Within r2SCAN meta-GGA, bcc Mo symmetric tilt Σ9 (114)/[1$\bar{1}$0] GB with Y solute (one segregated atom for every 0.84 nm² of boundary) (remark: not checked against measurements) is found to have a free-surface segregation energy from a substitutional site in bulk Mo (negative if bound) (solute left where the cleavage finds it) of -3.33 eV.

Within r2SCAN+rVV10, Cu-doped Mo(110)/bilayer graphene coincidence interface (1 solute atom/1.12 nm², supercell matching 16:22 surface cells, rotation θ = 6.2°, ε(graphene) = -0.1%, -2.6%) (remark: not checked against measurements; an idealized interface, with no sites tried inside the graphene) is found to have a free-surface segregation energy from a substitutional site in bulk Mo (negative if bound) (solute on the Mo fracture surface) of -0.97 eV.